Nb<sub>3</sub>Ta<sub>4</sub> (P6/mmm) (same cell size and shape as Ta<sub>4</sub>V<sub>3</sub>) was studied in HSE06 hybrid DFT, where its theoretical band gap equals 0.00 eV.
TaCsCl<sub>6</sub> (F-43m) was studied in DFT-LDA, where its volume equals 27.6 Å³ per atom.
Within DFT (PBEsol), Au8Zn2Mg (C2/m) is found to have a density of states within about 0.4 eV of the Fermi level of 0.250 states/eV per atom, a shear modulus (Hill average) of 33.92 GPa, a Young's modulus (Hill average) of 94.40 GPa, a Poisson's ratio (Hill average) of 0.392, a longitudinal speed of sound in a polycrystal of 3.459 km/s and a transverse speed of sound in a polycrystal of 1.460 km/s.
Ni<sub>2</sub>Co<sub>5</sub>Mn<sub>3</sub> (P3m1) was studied in PET-OMat-S (machine-learned potential), where its elastic constant C44 equals 89.02 GPa, its Poisson's ratio (Hill average) equals 0.178, its longitudinal speed of sound in a polycrystal equals 5.404 km/s, its transverse speed of sound in a polycrystal equals 3.381 km/s and its elastic Debye temperature equals 503.9 K.
GaCo<sub>2</sub>Ir<sub>2</sub>Mn<sub>2</sub>Si (P-4m2) was studied in DFT (PBEsol), where its density of states within about 0.2 eV of the Fermi level equals 0.368 states/eV per atom, its spin polarisation near the Fermi level equals 95.30 %, its shear modulus (Hill average) equals 87.55 GPa, its Young's modulus (Hill average) equals 234.5 GPa, its elastic constant C11 equals 392.3 GPa and its elastic constant C12 equals 127.7 GPa.
Within DFT (PBEsol), NiCoCr<sub>6</sub>V<sub>2</sub>Nb<sub>2</sub> (P2/m) is found to have a density of states within about 0.4 eV of the Fermi level of 1.300 states/eV per atom.
Within HSE06 hybrid DFT, CaRuCoO6 (P-31m) (remark: doubtful: the cells may be in different spin or electronic states, so their differences needn't come from the stated change) is found to have a magnetic moment of 0.22 μB per atom.
Within r2SCAN+D4, UK<sub>2</sub>O<sub>4</sub> (Cmmm) is found to have a theoretical band gap of 2.29 eV.